HSE06@PBE predicts that ZnPbCs2Br6 in Pmm2 (at 3 GPa) has a computed energy band gap of 2.46 eV.